Simulation summary

Formula & Space group & Case & Method & Remark & Result \\
\hline
SiC & F-43m & cleavage on the (100) plane, cut between atomic planes 1.09 Å apart, with Si outermost on one side and C on the other, reconstructed in a cell of 4.35 × 4.35 Å & HSE06 on r2SCAN geometries & not checked against measurements; may depend on the slab's thickness & relaxed W$_{sep}$ (two-surface total, lowest-energy r2SCAN geometry found) 7.11 J/m^2 \\
rhodium & Fm$\bar{3}$m & decohesion at a (111) layer of rhenium atoms substituting for rhodium, 4.0 Re atoms/nm² (1 per 4 primitive surface cells), charge-neutral supercell, cleaved between atomic layers 2.19 Å apart & r2SCAN+rVV10 on r2SCAN geometries & not checked against measurements; r2SCAN probably overstates the clean faces' magnetism & Griffith work of fracture after relaxation (both fracture surfaces together) 5.65 J/m^2 \\